With rev-vdW-DF2, we obtain for the band of the bend of CH bonded to two C and Ru (the 5th highest in wavenumber of 6 such; 2 modes per cell) at the reacting site after the step O-H* + RuCpEt(CO)2 → O-Ru(C5H5)(CO)2* + C2H6 on hydroxylated α-cristobalite SiO₂(101) (single silanols, 4.9 OH/nm²) (1.6 nm² cell) (remark: not checked against measurements; the product may have lower forms) an out-of-plane IR intensity per cell of 4.9 km/mol.